Calculated properties

compound  space group  case  method  remark  result
4H-SiC  P63mc  As on Si's site next to Mg on Si's site, 4H polytype, charge 0, spin 1/2, on the quasi-cubic site of Si and the quasi-cubic site of Si, about C1 symmetry, nucleus: Si with 4 C at 1.85 to 1.89 Å, 1.85 Å from the atom with the most spin, the higher in isotropic coupling's size of 2 such  hybrid DFT (HSE06)  the isotropic part lacks core polarization  weakest principal silicon-29 hyperfine coupling 29.7 MHz; ²⁹Si A-tensor principal component of second-largest magnitude 29.9 MHz; ²⁹Si principal hyperfine coupling constant of largest magnitude 31.4 MHz
α-Al2O3  -  Ca-Hf pair (Ca_Al–Hf_Al), charge -1, spin 1/2, about C3 symmetry, nucleus: Al with 6 O at 1.81 to 2.01 Å, 2.9 Å from the atom with the most spin, mean of 3 alike  hybrid DFT (HSE06)  the isotropic part lacks core polarization  smallest-magnitude principal value of the ²⁷Al hyperfine tensor 9.12 MHz; principal ²⁷Al hyperfine coupling of second-largest magnitude 9.34 MHz; principal ²⁷Al hyperfine coupling of largest magnitude 10.7 MHz